[HSE06 (partly with r2SCAN force constants) + T-matrix and Boltzmann transport] zinc-blende BP (F-43m), Mo on B's site, charge +1, 2 unpaired electrons, no free-carrier scattering, 1e20 defects/cm³, 300 K, relaxation-time approximation (remark: the same calculation in r2SCAN missed its lab check on dopants that give free carriers; leaves out scattering by the defect's spin or reorientation; from a small supercell, whose images affect the defect strongly): frequency below which phonons carry 50% of the heat = 5.0 THz, phonon mean free path at 50% cumulative thermal conductivity = 120 nm
[RPBE at r2SCAN's lattice] diamond cubic elemental silicon, Cu–Al defect pair (Cuᵢ–Al_Si), charge 0, C3v symmetry, atom: the defect's Al, with 4 Si and 1 Cu as neighbours: ω_E (stiffest axis, all other atoms clamped, 64-site cell, 1 k-point) = 436 1/cm
[HSE06 on r2SCAN geometries] amorphous In-Ga mixed oxide with a molar In-to-Ga ratio of 3:1, In atom (bonded to 6 O; 3.47 Å from the defect) at interstitial H (charge -1; as a hydroxyl; nearest metals In at 2.6 Å, Ga at 2.6 Å, In at 2.8 Å, In at 2.8 Å and In at 3.1 Å) (remark: such values missed their lab check, which had only other elements; a learned potential made the glass; it may ionize in a larger cell; metals trap two of the electrons, and in HSE06 such forms are almost never as stable as charge +1; includes a lasting rearrangement of the glass): QCC C_Q for In-115 = 226 MHz
[r2SCAN ΔSCF on r2SCAN+rVV10 geometries] (101) face of alpha-cristobalite SiO₂ carrying 4.9 hydroxyls per square nanometre as single silanols, O atom (in Cl3H2HfO3Zr; bonded to H, Hf and Zr) of the adsorbed product of the step Hf-O-H* + ZrCl4 → Hf-O-ZrCl3* + HCl (earlier: HfCl4 binds at O-H and loses Cl as HCl, then H2O replaces the grafted group's Cl with OH, releasing HCl (three times)), surface coverage 0.61 nm⁻² (remark: not checked against measurements; the product may have lower forms): shift in O 1s core ionisation energy relative to oxygen attached to 2 H in H₂O gas = -1.43 eV, initial-state contribution to the oxygen 1s chemical shift from oxygen with 2 bonded hydrogen neighbours in H₂O vapour = 1.26 eV, final-state relaxation contribution to the O 1s chemical shift from oxygen bonded to 2 hydrogen atoms in the free H₂O molecule = -2.69 eV
[r2SCAN ΔSCF on r2SCAN+rVV10 geometries] pristine hexagonal La₂O₃(0001), surface O atom (bonded to 6 La; 2.0 Å below the adsorbate-free surface's top heavy atom) beside the adsorbed product of the step MoO2Cl2 → MoO2Cl* + Cl*, surface coverage 0.83 nm⁻² (remark: its lab check passed, but had no case like this; the substrate's O line converged slowly; the product may have lower forms; a little less sure, as it converged slowly): O 1s BE shift from the substrate signal = -0.35 eV, final-state relaxation term in BE(O 1s) − BE(substrate O 1s) = -0.22 eV
[PBE0-D3(BJ)//ωB97X-D3(BJ)] gas-phase abstraction reaction of AlH(CH₃)₂ with OH to give Al(CH₃)₂ and H₂O (remark: the same calculation in ωB97M-V missed its lab check on activation energies; the saddle lies below the separated products): H(TS) − H(separated reactants) at 298 K on the doublet (S = 1/2) surface = -166.4 kJ/mol
[PBE0-D3(BJ)//ωB97X-D3(BJ)] electron-impact cracking of PFBr₂ gas to PBr₂⁺ + F + 2e⁻ (remark: not checked against measurements): minimum energy thermochemically required for the reaction at 0 K = 13.20 eV
[r2SCAN-D4//ωB97X-D3(BJ)] gaseous Ga(NEt2), name: (diethylamido)gallium (remark: this method's mean absolute error is over its lab check's limit): first vertical ionization energy = 7.63 eV
[r2SCAN+rVV10] bare Ru(0001), bis(cyclopentadienyl)dimethylhafnium adsorbed, 1.01 nm² cell: change in the cell's dipole moment on adsorption (positive if its positive end points outward) = 0.73 e Å, work-function shift on adsorption = -1.34 eV, zero-point energy (ZPE) contribution to the adsorption energy = -0.09 eV, molar entropy of adsorption (harmonic) at 250 °C and 1 bar = -191 J/(mol K)
[r2SCAN] bcc Mo(110) / 15 atomic planes of O-terminated monoclinic MoO2(010) / bcc Mo(110) junction, bottom-to-top order, 12:3:12 commensurate interface supercell (surface cells per layer), max. strain 2.8%, layer-to-layer twist of close-packed rows 12°, then 12° (remark: an idealized interface; a layer is distorted or partly rebuilt): lower Mo/MoO₂ interfacial interlayer spacing = 1.38 angstrom, minimum Mo-O distance at the interface between the lower Mo and the MoO₂ = 2.05 angstrom, shortest Mo-Mo distance (between the lower Mo and the MoO2) = 2.64 Å
[r2SCAN on HSE06 geometries] bixbyite indium sesquioxide, F–F defect pair (Fᵢ–F_O), charge +1, spin 1/2, about C1 symmetry, nucleus: F with 3 In at 2.12 to 2.28 Å and 1 F at 2.41 Å, part of the defect, 4.31 Å from the atom with the most spin (remark: in a test radical the isotropic part was over 25% off the all-electron value): ¹⁹F isotropic hfc constant = -2.16 MHz, axial component b of the fluorine-19 hyperfine interaction (A∥ = a_iso + 2b) = 1.31 MHz
[HSE06 + Boltzmann transport with a constant mean free path] SrAu2Si2 (I4/mmm), r2SCAN structure (remark: the same calculation in r2SCAN missed its lab check): apparent charge-carrier density from the modulus of the mean Hall constant at 295 K = 59.4 ×10²² cm⁻³, Hall mobility at 295 K divided by the mean free path in nm = 0.0712 cm2/V·s